| Crystal | Theory | VBM of Al2O3 relative to Sr2TiO4 [eV] | CBM of Al2O3 relative to Sr2TiO4 [eV] |
|---|---|---|---|
| R-3c Al2O3(01-12) on I4/mmm Sr2TiO4(110) | r2SCAN+rVV10 with HSE06 band edges | -0.643 | 4.02 |